* Mn₈O₁₃F₃ (Pm): r2SCAN+U hole eff. mass (b direction) 0.81 m₀, hole effective mass along the a axis 13 m₀
* ZrPt₇ (I4/mmm): DFT (r2SCAN) density of states at the Fermi level with spin-orbit coupling 0.88 per eV per atom, cohesion energy calculated with SO coupling 5.75 eV atom⁻¹